Task: estimate the PBE+D3(BJ) result for ZrSSe (P3m1, trigonal) (on the lattice of SnSSe).
Answer: single-crystal elastic constant C33 38.85 GPa and single-crystal elastic constant C44 8.55 GPa

Q: What does r²SCAN give for Cs2RbTaO8 (I-42m)?
A: The single-crystal elastic constant C33 is 44.73 GPa and the single-crystal elastic constant C44 is 9.60 GPa.